| formula | space group | system | method | remark | result | measured |
|---|---|---|---|---|---|---|
| GaAl3N4 (gallium aluminum nitride) | #166 | (11-20) surface plane, 4.4 Å film | SevenNet-0 (machine-learned potential) | - | specific surface energy 2.98 J/m² | - |
| SnGeSe2 | Pmc21 | sheet, 2 layers | HSE06@PBE | doubtful | EA 3.73 eV | - |
| InVC2 (indium vanadium carbide) | #160 | (11-20) surface plane, 8.5 Å film | LDA | - | IP 4.42 eV | - |
| Al4SbAs3 | P-42m | neutral As vacancy (site 1 of 2), under +1.5% of biaxial strain in the (001) plane, 64-atom cell | HSE06 | - | calculated largest spacing between adjacent energy levels near the Fermi level 0.332 eV; largest local magnetic moment (spin contribution) 0.029 μ_B | - |
| PdPtTe2 (palladium platinum telluride) | #6 | aluminum substitutional on platinum (site 2 of 3), 12.5% Al | PBE | - | lattice constant a 7.195 Å; lattice constant b 7.550 Å; lattice parameter c 7.330 Å; average nearest-neighbor distance at the 4-coordinate dopant site 2.727 Å; relative change in mean atomic volume 0.561 % | - |
| GaAlO3 | R32 | neutral Ga vacancy, 40-atom cell | LDA | - | net spin magnetic moment per cell 3 μ_B; largest local magnetic moment (spin contribution) 0.282 μ_B | - |
| Na3Ag2Cl5 | Immm | (010) surface, 11.0 Å film | PBE | - | EA 3.02 eV | - |
| Pb2ZrTiO6 | Amm2 | (010) surface, 8.0 Å film | BLYP | doubtful: it includes the strain energy of another functional's geometry | specific surface energy 0.51 J/m² | - |
| TiNiGe2 | Pmn21 | - | PET-OMat-S (machine-learned potential) | - | V/N 14.9 Å³/atom | - |
| Mo4S7Se | #156 | arsenic substitutional on sulfur (site 3 of 7), 4.76% As | PBE+D3(BJ) | - | calculated largest spacing between adjacent energy levels near the Fermi level 0.469 eV; calculated gap between the highest occupied and lowest unoccupied levels 0.000 eV | - |
| Pt-Au compound PtAu | #123 | (110) surface plane, 10.1 Å film | PBEsol | - | calculated band gap 0.00 eV | bulk Au0.5Pt0.5 (alloy): band gap = 0 eV (metallic, no gap) |
| C54 TiGe2 | Fddd | (100) surface, 5.1 Å film | WC | - | workfunction 4.72 eV | - |
| GaAlNAs | #156 | phosphorus substitutional on arsenic, 1 in 9 | LDA | - | electronic DOS in a window of about ±0.4 eV centered on the Fermi energy 0.139 states/eV per atom | - |
| Sc2AlGaN4 (scandium aluminum gallium nitride) | #8 | - | PBE | - | mass per unit volume 4.830 g/cm3; average nearest-neighbor distance ⟨d_NN⟩ 2.122 Å; lattice constant a 10.22 Å; lattice constant b 3.084 Å; lattice parameter c 5.360 Å; β angle of the conventional unit cell 99.18 ° | - |
| HfTi2SnO8 (hafnium titanium tin oxide) | #44 | - | GW (G₀W₀@PBE) | - | calculated band gap 3.34 eV | - |
| NiZnAs2Te2 | Pmn21 | (110) surface, 8.2 Å film | PBEsol | - | average nearest-neighbor distance ⟨d_NN⟩ 2.448 Å; height difference between the highest and lowest nuclei in the film 6.785 Å; shortest interatomic distance 2.333 Å | - |